Simulation summary

formula; space group; theory; cell volume per atom [Å3/atom]
GeB2O5; #113; PBE; 18
WMnFe; #74; r2SCAN; 13
Sr3Ag2Zn4Ge6; #139; r2SCAN; 21
UIrSn; #189; PBE; 21
TiCl2; #164; rev-vdW-DF2; 19
LiCdP; #164; r2SCAN; 19
Fe6CoGa; P4/mmm; r2SCAN; 12
NbVF6; I4/mmm; r2SCAN+U; 17